Computed values

According to LAK with a full core hole on r2SCAN geometries, an O atom (of a hydroxyl; neighbours Zn at 2.05 Å (which has 4 O), In at 2.22 Å (5 O), In at 2.25 Å (6 O); H at 0.966 Å; 0.97 Å from the defect) at interstitial H (charge +1; as a hydroxyl; nearest metals Zn at 2.5 Å, In at 2.8 Å, In at 2.8 Å, Ga at 3.0 Å and In at 3.1 Å) in non-crystalline InGaZnO4 formed by cooling at 270 kelvin per picosecond (1 eV broadening applied, energy calibrant: measured ZnO peak) (remark: such values missed their lab check; a learned potential made the glass) has an O K-edge absorption onset at a cross section of 0.25 Mb of 533.55 eV, a spectral centroid E_c of the oxygen K-edge absorption in the range 528 to 548 eV of 539.36 eV, an energy of the 1st of 4 peaks in the oxygen K-edge X-ray absorption spectrum of 534.9 eV, a photon energy of O K-edge absorption peak 2 of 4 of 536.5 eV, an energy of the 3rd of 4 peaks in the O K-edge XAS spectrum of 540.7 eV and an O K-edge XAS peak position (4th of 4 peaks) of 543.5 eV.